First-principles data

formula; space group; system; theory; remark; result
amorphous GaZnO_x (Ga/Zn = 1/5); -; "Ga atom (with a share of the trapped electrons; neighbours O at 1.92, 2.01 and 2.02 Å; nearest metal Zn at 2.70 Å; 1.53 Å from the defect) at an O vacancy holding one H (charge -1; as H on metal; the missing O was bonded to 1 Ga and 2 Zn; nearest metals Ga at 1.5 Å, Zn at 1.5 Å, Zn at 1.9 Å, Zn at 3.1 Å and Zn at 3.2 Å)"; r2SCAN ΔSCF; "not checked against measurements; a learned potential made the glass; it may ionize in a larger cell; metals trap two of the electrons, and in HSE06 such forms are almost never as stable as charge +1; without the cell's charged background, about 0.2 eV higher per unit of positive charge"; Ga 2p core-level binding energy shift relative to the Ga average in the defect-free film -0.71 eV
reaction Rh(CH2CHCHCH2)(Cp)* → Rh(CH2CHCCH2)(Cp)* + H* on Rh(111) precovered with 7.6 CO per nm²; -; 1.57 nm² cell; harmonic transition-state theory on rev-vdW-DF2; "this method missed its lab check on clean surfaces' barriers; an adsorbate's ring lies on the surface, and has nearly left its metal; may be too fast, as any rise to the separated fragments isn't counted"; "200 °C forward rate constant, log10(k/s⁻¹) 0.6; 300 °C forward rate constant, log10(k/s⁻¹) 2.8; 400 °C forward rate constant, log10(k/s⁻¹) 4.3"
amorphous 3:1:1 indium-gallium-zinc oxide; -; "Ga atom (bonded to 4 O; 3.51 Å from the defect) at an O vacancy (charge +2; the missing O was bonded to 2 In and 1 Ga; nearest metals Ga at 1.8 Å, In at 2.0 Å, In at 2.5 Å, In at 3.4 Å and Zn at 3.5 Å)"; r²SCAN; "not checked against measurements; a learned potential made the glass; includes a lasting rearrangement of the glass; without the cell's charged background, about 0.2 eV higher per unit of positive charge; with the core hole its sign may differ"; "Ga 1s XPS binding energy shift (initial-state approximation) referenced to the mean of all Ga sites in the defect-free film 0.21 eV; initial-state ΔBE(Ga 1s) vs. the same atom without the defect 0.25 eV"
NiSi2 (nickel disilicide); Fm-3m, #225; solute Rh atoms, rich limits set by the pure elements or spontaneous vacancies, ignoring other compounds; optB86b-vdW on r2SCAN geometries; not checked against measurements; "equilibrium Ea for interstitial diffusion from the ground-state site, Ni-rich 4.14 eV; equilibrium Ea for interstitial diffusion from the ground-state site, Si-rich 4.30 eV"
reaction Ir(hfac)(CO)2(g) + O2(g) → Ir(s) + CF3CHO(g) + 3/2 CF2O(g) + 7/2 CO(g); -; hfac: hexafluoroacetylacetonate; RPBE//rev-vdW-DF2; this method missed its lab check, putting depositions too far uphill; "electronic energy of reaction -0.98 eV; Gibbs free energy of reaction at 200 °C and 1 bar partial pressure of each gas -4.47 eV; Gibbs free energy of reaction at 300 °C and 1 bar partial pressure of each gas -5.13 eV; Gibbs free energy of reaction at 400 °C and 1 bar partial pressure of each gas -5.78 eV"
glassy Ga2O3; -; "Ga atom (bonded to 4 O; 3.07 Å from the defect) at an O vacancy (charge +2; the missing O was bonded to 3 Ga; nearest metals Ga at 1.6 Å, Ga at 2.1 Å, Ga at 2.2 Å, Ga at 3.1 Å and Ga at 3.3 Å)"; LAK on r2SCAN geometries; "such values missed their lab check; a learned potential made the glass; includes a lasting rearrangement of the glass; the sign means little, as η is near 1"; ⁷¹Ga quadrupolar coupling constant C_Q -14.4 MHz
H-covered Ge(100)-(2×1) at 1 ML (one H per dimer atom); -; reaction Ge-H* + AlCl3 → Ge-Cl* + AlHCl2 (ligand's swap with surface hydrogen), 1.28 nm² cell; transition-state theory on r2SCAN+rVV10; "not checked against measurements; the products lie above the transition state"; "log10 of the rate coefficient in s⁻¹ for crossing the barrier out of the adsorbed state at 300 °C 5.4; log10 of the rate coefficient in s⁻¹ for crossing the barrier out of the adsorbed state at 400 °C 6.5"
wurtzite aluminum nitride; -; substitutional osmium impurity at the aluminum site (OsAl), charge +2, spin 1/2, about Cs symmetry, nucleus: Al with 4 N at 1.85 to 1.97 Å, 3.15 Å from the atom with the most spin, mean of 2 alike; r2SCAN on HSE06 geometries; -; "quadrupole coupling constant CQ(²⁷Al) 9.18 MHz; net unpaired spin inside the atomic Voronoi polyhedron 0.009 electrons"
amorphous 2:3:1 indium-gallium-zinc oxide; -; "Ga atom (bonded to 5 O; 2.76 Å from the defect) at an O vacancy holding two H (charge +2; as one H on metal and a hydroxyl; the missing O was bonded to 1 In and 2 Ga; nearest metals Ga at 1.9 Å, In at 1.9 Å, Ga at 3.1 Å, Ga at 3.2 Å and Ga at 3.6 Å)"; r²SCAN; "not checked against measurements; a learned potential made the glass; includes a lasting rearrangement of the glass; without the cell's charged background, about 0.2 eV higher per unit of positive charge; with the core hole its sign may differ"; "Ga 1s XPS binding energy shift (initial-state approximation) referenced to the mean of all Ga sites in the defect-free film 0.37 eV; initial-state ΔBE(Ga 1s) vs. the same atom without the defect 0.11 eV"
AlH3 adsorbate on Pt(111); -; -; optB88-vdW//rev-vdW-DF2; the same calculation in rev-vdW-DF2 missed its lab check; "E_ads (negative if bound) -3.29 eV; ΔE_form with Al(s) and H2(g) as reference states -2.08 eV"
reconstructed clean C54-TiSi2(001) after adsorption of 3.8 O per nm²; -; reaction 1/2 O2(g) → O(surface), 1.57 nm² cell; rev-vdW-DF2//r2SCAN+rVV10; "not checked against measurements; a rebuilt layer, which a real surface needn't reach"; "mean reaction energy between zero coverage and this coverage -4.08 eV; mean reaction energy between 0.6 nm⁻² and this coverage -4.01 eV"
amorphous 1:3:6 indium-gallium-zinc oxide; -; "Zn atom (bonded to 4 O; 2.67 Å from the defect) at interstitial H (charge -1; as a hydroxyl; nearest metals Zn at 2.2 Å, Zn at 2.4 Å, Ga at 2.4 Å, Zn at 2.7 Å and Zn at 2.8 Å)"; r²SCAN; "such values missed their lab check; a learned potential made the glass; metals trap two of the electrons, and in HSE06 such forms are almost never as stable as charge +1; includes a lasting rearrangement of the glass"; "⁶⁷Zn quadrupolar coupling constant C_Q -15.9 MHz; η (EFG) 0.31"
N_O defect in a-In-Zn-O (In/Zn = 5/1); -; at an O site originally bonded to In at 2.05 Å, In at 2.09 Å, In at 2.09 Å, Fermi level at the conduction band minimum, against ½N2 and ½O2; HISS; "a learned potential made the glass; not checked against measurements, and a related check on crystals missed; one site in one model; may include the glass's own relaxation; includes a lasting rearrangement of the glass"; "defect formation energy E^f[X^q] for q = +1 5.37 eV; defect formation energy E^f[X^q] for q = -1 3.71 eV"
zincblende gallium arsenide; F-43m, #216; sulfur–vacancy complex (SAs–VGa), net spin 1 μB at charge -1 and 0 μB at charge -2; DD-r2SCAN + one-dimensional multiphonon theory with HSE06 coupling; "from an extrapolated curve; other routes probably dominate; such values missed their lab check badly, and real capture can be far faster"; hole trapping cross-section at 300 K, direct multiphonon mechanism, trap charge -2 before capture 7.9e-18 cm²
Zn4SeS3; P-43m, #215; platinum interstitial (Pt_i), an ordered alloy, with the pure elements as reservoirs; r2SCAN with HSE06 band edges; "a lower state may be missing; not checked against measurements"; "energy of defect formation with the Fermi level at the gap centre 2.30 eV; lowest-formation-energy charge state at midgap 0.00 e"
4H-silicon carbide; -; substitutional chlorine impurity at the carbon site (ClC), 4H polytype, charge +2, Cs symmetry; HSE06 at r2SCAN's lattice; -; ⟨d(Cl–Si)⟩ over 3 Si neighbors of the defect Cl 2.266 Å